First-principles data

YMoPt2 [Amm2] by PBEsol -> volume 18 Å³/atom
2H-Si$_{0.5}$Ge$_{0.5}$, +3% (0001) biaxial strain, out-of-plane dimension fixed by Tersoff (force field) -> energy relative to the unstrained cell 24.40 meV/atom, mean in-plane stress, positive in tension 5.738 GPa
H4 Mg1 O4 Zn1 [P2/m, no. 10], +1.2% biaxial strain parallel to (100) by MACE-MPA-0+D3(BJ) (machine-learned potential) -> energy relative to the unstrained cell 1.393 meV/atom, mean in-plane stress, positive in tension 2.253 GPa
Ge1 Mg3 O4 [Cm, no. 8] by rev-vdW-DF2 -> volume 11 Å³/atom
Mo2 Re1 S3 Se3, freestanding sheet, -0.75% equibiaxial in-plane strain by r2SCAN+rVV10 (remark: doubtful) -> work function 4.1 eV
Ba1 C1 Se1 Sn1 [R3m, no. 160], at 2 GPa by optB88-vdW -> volume 30 Å³/atom
Mo3 Nb1 S8 [P$\bar{6}$m2, no. 187] by PBE (remark: doubtful: it includes the strain energy of another functional's geometry) -> formation energy -0.9 eV/atom
Ba3 O9 Ta1 Zr2 [P4/mmm, no. 123] by PBE -> volume 15 Å³/atom
WSSe, sheet, +1.5% uniaxial strain along a shortest lattice vector, other dimensions held by PBEsol -> energy relative to the unstrained cell 2.650 meV/atom, uniaxial stress, positive in tension 2.006 N/m
Al1 B3 N4 [Pm, no. 6], +3.6% shear deformation between [100] and [010] by LDA -> mean electron effective mass 0.62 m_e
Hf1 Nb1 Se4, freestanding sheet, -0.5% in-plane uniaxial strain perpendicular to the shortest lattice vector by PBEsol -> energy relative to the unstrained cell 0.250 meV/atom, uniaxial stress, positive in tension -0.333 N/m
Ge2 N4 Si1 [Pm, no. 6], +3% biaxial strain parallel to (001) by PBEsol -> lattice constant a 8.141 Å, lattice constant b 3.114 Å, lattice constant c 7.827 Å, density 4.495 g/cm³, mean distance to the nearest neighbour 1.802 Å, shortest distance from N to its first shell of neighbours 1.740 Å
La1 O9 P3 [C222$_1$, no. 20] by SevenNet-l3i5 (machine-learned potential) -> formation energy -2.5 eV/atom
PbGeI4 [C2/m] by PET-OMat-S (machine-learned potential) -> formation energy -0.4 eV/atom
Cl1 In2 P1 Pd3 [R3m, no. 160] by SevenNet-l3i5 (machine-learned potential) -> formation energy -0.5 eV/atom
N2 Ta1 V1 [P$\bar{6}$, no. 174] by PBE -> formation energy -1.1 eV/atom